Simulation summary

Formula, Space group, System, Functional, Valence band maximum below the vacuum level [eV], experiment
zinc blende aluminum nitride, -, "(110) surface plane, 9.3 Å thick layer", r²SCAN+D3(BJ), 5.84, "AlN (P63mc): ionisation energy = 9.5 eV (air-exposed epitaxial film, unchanged after sputter and anneal, synchrotron ARUPS)"
Mg2SnS3, Immm, "(010) surface plane, 13.7 Å thick layer", optB86b-vdW, 4.48, -